First-principles data

## hexagonal Mn3Ge
r²SCAN results
formation enthalpy: -0.12 eV atom⁻¹

## cubic Sn24K5Cs19 (space group F-43m)
r²SCAN results
formation enthalpy: -0.27 eV atom⁻¹

## tetragonal Ag6Te (space group P4/mmm)
r2SCAN+rVV10 results
formation enthalpy: 0.04 eV atom⁻¹

## tetragonal Ni4Mn3As3 (space group I-4m2)
r²SCAN results
formation enthalpy: -0.32 eV atom⁻¹